DFT results

HSE06 ΔSCF on r2SCAN geometries run on amorphous indium gallium zinc oxide with an atomic ratio of In:Ga:Zn = 1:2:1, Zn atom (neighbours O at 1.85, 1.90 and 2.00 Å; nearest metal Zn at 2.82 Å; 2.08 Å from the defect) at an O vacancy (charge +2; the missing O was bonded to 2 Ga and 1 Zn; nearest metals Zn at 2.1 Å, Ga at 2.3 Å, Ga at 2.9 Å, Ga at 3.0 Å and Zn at 3.7 Å) (remark: not checked against measurements; a learned potential made the glass; without the cell's charged background, about 0.2 eV higher per unit of positive charge) finished: Zn 2p BE shift vs. mean Zn BE of the defect-free film = 0.88 eV
HSE06 on r2SCAN geometries run on amorphous indium gallium zinc oxide with an atomic ratio of In:Ga:Zn = 10:1:1, O atom (bonded to 3 In at 2.06 to 2.24 Å), defect-free quenched configuration #6 (remark: such values missed their lab check; a learned potential made the glass) finished: ¹⁷O quadrupole coupling C_Q (eQV_zz/h) = -3.93 MHz
optB88-vdW//rev-vdW-DF2 run on the reaction AlH2(Me-amd)* → AlH(Me-amd)* + H* on Al/Ru-terminated RuAl(110), Me-amd: N,N'-dimethylacetamidinate (remark: this method puts whole depositions too far uphill) finished: reaction energy relative to isolated adsorbed species, without coadsorbate interactions = 0.09 eV
PBEsol on rescaled r2SCAN geometries run on AlN (P63mc), cleavage through a sheet of Sb on N sites in the (10-10) plane, wurtzite structure, 1.62 Sb per nm² or 1 per 4 primitive cells of the plane, neutral cell, cut between atomic planes 1.79 Å apart, with Al and N outermost on both sides (remark: not checked against measurements) finished: change in work of separation per Sb solute atom vs. the undoped crystal, without surface relaxation = -3.35 eV, rigid-block cohesive strength estimated at the separation of maximum traction in r2SCAN = 37.3 GPa, relative shift of the maximum traction from the pure-crystal value, estimated at the opening of maximum traction in r2SCAN = -11.4 %
transition-state theory with Eckart tunneling on ωB97M-V//ωB97X-D3(BJ) run on gas-phase reaction Al(CH3CH(CH3)O)(CH3)2 + Si(NH2)(OSiH3)3 → Al(CH3CH(CH3)O)(CH3)(NH2) + Si(CH3)(OSiH3)3, second reactant: a molecular model of an amino group on oxide; surface modeled: silicon oxynitride (remark: not checked against measurements) finished: log10 k_HPL at 100 °C (k in cm³/molecule/s) = -23.5, log10 k_HPL at 200 °C (k in cm³/molecule/s) = -22.6, log10 k_HPL at 300 °C (k in cm³/molecule/s) = -22.0, log10 k_HPL at 400 °C (k in cm³/molecule/s) = -21.5
r²SCAN run on InGaZnO4:Se (R3m, 11.1% substitution on the Ga site, [Se] = 1.4×10²¹ cm⁻³), crystal with separate Ga and Zn layers, neutral dopants in a periodic supercell, undoped r2SCAN lattice parameters, C_s site symmetry, without SOC (remark: not checked against measurements; another form is close in energy, and other methods may prefer it) finished: minority-spin energy shift of the lowest split CBM component (doped minus undoped) = -1.840 eV, share of the minority-spin CBM spectral weight carried by the lowest split level = 11 %, doping-induced shift of the second-lowest level of the split conduction band edge (minority spin) = 0.397 eV, CBM spectral weight in the second lowest of its split levels (minority spin) = 76 %
r²SCAN run on Zr (P63/mmc), Mn migration by the interstitial mechanism (remark: not checked against measurements) finished: highest saddle-point energy along the Mn diffusion path relative to bulk Mn = 1.99 eV
harmonic transition-state theory on optB88-vdW//rev-vdW-DF2 run on reaction SiH3N(CH3)2* → N(CH3)2* + SiH3* on Si-terminated tetragonal WSi2(112) precovered with 6.4 Br per nm², slab area 1.24 × 10⁻¹⁴ cm² per cell (remark: the same calculation in rev-vdW-DF2 missed its lab check on clean surfaces' barriers; the surface itself rearranges; the layer has a lower arrangement that the search missed; may be too fast, as any rise to the separated fragments isn't counted) finished: log₁₀ of the forward rate constant k_f (s⁻¹) at 200 °C = -11.6, log₁₀ of the forward rate constant k_f (s⁻¹) at 300 °C = -7.9, log₁₀ of the forward rate constant k_f (s⁻¹) at 400 °C = -5.2
r2SCAN+rVV10//rev-vdW-DF2 run on solid Cr(C5H5)(allyl)(CO)2, molecular crystal, space group P21/c, 8 formula units per primitive cell, an ordered model of a disordered crystal (remark: the same calculation in rev-vdW-DF2 missed its lab check on differences between like compounds; melting and decomposition are ignored) finished: log10(p_vap/Pa) at 25 °C = -0.9, log10(p_vap/Pa) at 75 °C = 1.4, log10(p_vap/Pa) at 125 °C = 3.1, T_sub(P_vap = 1 Torr) = 368 K
HSE06 run on single oxygen vacancy flanked by 2 N that substitute for 2 O, near the interface of amorphous SiO2 on amorphous InGaZnO4, a-InGaZnO4 side of interface 1, d = 6.4 Å (remark: one site in one model; the glass itself may hold the carrier; the defect moves or rebonds away from this site; a nearby site is lower; a lower state of another sort isn't counted; includes a wider rearrangement of the stack; an unsure charge correction; this method missed its lab check) finished: E(+6/0) − E_V, with E_V of amorphous InGaZnO4 = 2.16 eV, E(+5/0) − E_V, with E_V of amorphous InGaZnO4 = 2.19 eV
r²SCAN run on F on O's site in amorphous InGaZnO4 of low density (4.75 g/cm³), at an O site originally bonded to Ga at 1.83 Å, In at 2.10 Å, In at 2.21 Å (remark: a learned potential made the glass; not checked against measurements; one site in one model) finished: Fermi level, counted upwards from the conduction band minimum, at which the ion takes two electrons and parts into a neutral O vacancy and a distant ion (charge +1) = 0.28 eV
r²SCAN run on non-crystalline In-Zn oxide of metal composition In:Zn = 5:1, In atom (bonded to 5 O and 1 H; to 6 O without the defect; 2.04 Å from the defect) at an O vacancy holding two H (charge 0; as two H on metals; the missing O was bonded to 2 In and 1 Zn; nearest metals Zn at 2.0 Å, In at 2.2 Å, In at 2.5 Å, Zn at 2.7 Å and In at 3.5 Å) (remark: not checked against measurements; a learned potential made the glass; includes a lasting rearrangement of the glass; with the core hole its sign may differ) finished: initial-state ΔBE(In 1s) vs. the In mean in the defect-free film = 0.05 eV, initial-state chemical shift of the In 1s XPS binding energy from the same atom's defect-free value = 0.16 eV
PBE0-D3(BJ) on r2SCAN+rVV10 geometries run on GeSe2 in the amorphous state, one HF molecule, most stable site in a single supercell, center 3.03 Å from the nearest unperturbed host atom, shortest guest–host distance d(H–Se) = 2.18 Å (remark: not checked against measurements; a learned potential made the glass) finished: solution energy (relative to the free gas, negative if bound) = -0.49 eV
optB88-vdW//rev-vdW-DF2 run on the reaction SiH2I2* → SiH2I* + I* on Ru/Si-terminated CsCl-type RuSi(110) precovered with 6.2 CO per nm², 0.97 nm² cell (remark: the same calculation in rev-vdW-DF2 missed its lab check on clean surfaces' barriers; it may split as it lands; the saddle has no imaginary mode on a rigid slab) finished: activation energy from the adsorbed reactant = 1.22 eV
B3LYP-D4/C-PCM run on third transition state in the aqueous cleavage of the Si-O bond of Si(CH2OH)(OH)2-OSiH3 (a cluster model of a low-k film or a silane's monolayer) by HF with H3O⁺, 3 further explicit waters, etchant at 1 mol/L, its parts already together, associative path; at this point: Si-O breaks finished: Si-O bond distance (bond to the leaving group) = 2.423 angstrom, abs(ν_imag) = 39 cm^-1
r2SCAN+rVV10 run on (001) facet of monoclinic HfO2 hydroxylated to 7.6 bridging OH sites per nm², band of the Hf-O stretch of OH bonded to two Hf (mixed with the antisymmetric Hf-O stretch of O bonded to three Hf; bend of OH bonded to two Hf; one mode per cell) at the reacting site before the step O-H* + (O)2HfCl2* → (O)3HfCl* + HCl (earlier: HfCl4 binds at O-H and loses Cl as HCl, then the grafted group loses Cl as HCl to another O-H; one surface proton had also moved), computational cell 1.1 nm² in area (remark: not checked against measurements; less sure, as it couples to atoms that were held) finished: infrared band strength per cell for out-of-plane polarisation = 12 km/mol